Computed values

| crystal | space group | theory | calculated least direct gap [eV] | distance between the two spins' valence tops [eV] | distance between the two spins' conduction bottoms [eV] | quasiparticle weight at valence top | quasiparticle weight at conduction bottom |
|---|---|---|---|---|---|---|---|
| IrF4 | Fdd2 | GW (G0W0 from r²SCAN+U) | 3.72 | 0.25 | 1.84 | 0.77 | 0.78 |